DFT results

Task: estimate the SevenNet-l3i5 (machine-learned potential) result for a (010)-oriented surface of KSr2RuO5 (Immm) (slab thickness = 6.1 Å) (remark: not the ground state).
Answer: surface energy 0.78 J/m²

Task: estimate the MACE-MPA-0 (machine-learned potential) result for a (001)-oriented surface of PbS2 (Pnnm) (slab thickness = 10.9 Å).
Answer: surface energy 0.23 J/m²

Q: What does HSE06 hybrid DFT give for the (001) surface of NiTi (P21/m) (18.6 Å film) (remark: doubtful: it includes the strain energy of another functional's geometry)?
A: The surface energy is 1.90 J/m².

Q: What does DFT (PBEsol) give for a (101)-oriented surface of CaSc4Zn5 (P4/mmm) (slab thickness = 9.9 Å)?
A: The surface energy is 1.49 J/m².

Task: estimate the r2SCAN+rVV10 result for the (010) surface of Ni8ZnSi2 (Immm) (9.3 Å film).
Answer: surface energy 2.66 J/m²

Q: What does r2SCAN+SOC give for a (100)-oriented surface of MgAgCu2 (I4/mmm) (slab thickness = 5.8 Å)?
A: The surface energy is 1.17 J/m².

Q: What does r2SCAN+rVV10 give for a (010)-oriented surface of CuMnBiSe3 (P2_1/m) (slab thickness = 7.9 Å) (remark: not the ground state; doubtful: it includes the strain energy of another functional's geometry)?
A: The surface energy is 0.38 J/m².

Q: What does DFT (PBEsol) give for the (001) surface of MoRh2 (Pnma) (12.3 Å film)?
A: The surface energy is 3.21 J/m².

Task: estimate the DFT-LDA result for a (100)-oriented surface of BaSnNb2O8 (C2/m) (slab thickness = 9.0 Å) (remark: doubtful: it includes the strain energy of another functional's geometry).
Answer: surface energy 1.71 J/m²

Q: What does SevenNet-l3i5 (machine-learned potential) give for the (100) surface of BaCrS2 (P4/nmm) (9.1 Å film)?
A: The surface energy is 0.43 J/m².

Task: estimate the r2SCAN meta-GGA result for a (100)-oriented surface of K2AgAuS2 (C2/m) (slab thickness = 12.1 Å).
Answer: surface energy 0.31 J/m²

Task: estimate the MS-PBEl result for a (110)-oriented surface of Pb4SnSSe4 (C2/m) (slab thickness = 8.1 Å) (remark: doubtful: it includes the strain energy of another functional's geometry).
Answer: surface energy 0.27 J/m²